- Ca3Ge2As4 [P21/c], Si on As's site, site 4e at 0.49 0.2 0.77, in the growth that favours it most: r2SCAN with HSE06 band edges formation energy for EF in the middle of the band gap 1.33 eV
- Mg2TaN3 [C2/m], C on N's site, site 4i at 0.23 0 0.74, in the growth that favours it most: r2SCAN with HSE06 band edges (remark: further charges may be stable) formation energy for EF in the middle of the band gap 1.54 eV
- B-type scandia [C2/m], interstitial H, at the allowed chemical potentials that minimize its formation energy: r2SCAN with HSE06 band edges formation energy for EF in the middle of the band gap 1.01 eV
- hexagonal In2P2Sr [P6_3/mmc], In monovacancy, at the allowed chemical potentials that minimize its formation energy: r2SCAN+rVV10 with HSE06 band edges formation energy for EF in the middle of the band gap 1.71 eV
- LaYTe3 [Cmcm], La on Y's site, in the growth that favours it most: r2SCAN+rVV10 with HSE06 band edges formation energy for EF in the middle of the band gap 0.48 eV
- monoclinic CdC4N2H4Cl2 [C2/m], F substitutional on Cl, chemical potentials set by the host's decomposition products: r2SCAN+rVV10 with HSE06 band edges (remark: further charges may be stable) formation energy for EF in the middle of the band gap 0.40 eV
- orthorhombic CuNbS3 [Pnma], interstitial Nb, at the allowed chemical potentials that minimize its formation energy: r2SCAN with HSE06 band edges (remark: further charges may be stable) formation energy for EF in the middle of the band gap 1.60 eV
- rhombohedral AsBiSe3 [R3m], As monovacancy, at the allowed chemical potentials that minimize its formation energy: r2SCAN+rVV10 with HSE06 band edges (remark: further charges may be stable) formation energy for EF in the middle of the band gap 0.00 eV